Calculated properties

WC gives a (100)-oriented slab of Nb2Mo3 (roughly 13 Å in thickness, a {211} face of the cubic parent, outermost molybdenum substituted with tungsten) a density of states within about 0.2 eV of the Fermi energy of 0.810 states/eV per atom.
DFT-PBEsol predicts that orthorhombic BaPbZr2O6 in Pmm2 (remark: doubtful: it includes the strain energy of another functional's geometry) has an E_f of -2.95 eV per atom.
PBE+D3(BJ) gives MoSSe in Pm a lattice parameter a of 5.560 angstrom, a length of lattice vector b of 3.212 angstrom, a cell length c of 12.43 angstrom, a calculated density of 6.193 g/cc, a mean distance to the closest neighbouring atom of 2.441 angstrom and an interaxial angle β in the conventional cell of 90.00 deg.
As measured, SiC (3C) has a band gap of 2.3 eV (indirect; same value listed for 0 K and room temperature). DFT (LDA) predicts that SiC in Iba2 has a computed VBM–CBM gap of 1.02 eV.
DFT (LDA) gives the (110) surface plane of tetragonal NbAs in I41md (7.3-Å-thick slab) a surface energy γ of 2.30 J/m2.
DFT-PBEsol gives a Mg substitutional on Al (Mg_Al) (next to 3 As and 1 Sb) in monoclinic Ga2Al3As4Sb in Cm (1 in every 9 substituted) a lattice parameter a of 7.077 angstrom, a length of lattice vector b of 4.089 angstrom, a cell length c of 16.99 angstrom, an average nearest-neighbor distance at the 4-coordinate dopant site of 2.609 angstrom and a volume change per atom of 0.786 %.
DFT (r2SCAN) predicts that monoclinic Pb2Si4C5Ge in Cm (remark: doubtful: the cells may differ in a second way, such as a distortion that only some of them made, so their differences needn't come from the stated change) has an avg. distance from Pb to its 2 NNs of 2.409 angstrom.
PBE+D3(BJ) predicts that monoclinic ordered Sn0.5Ge0.5Se2 in P2/m has a density of states within about 0.4 eV of the Fermi energy of 0.227 states/eV per atom.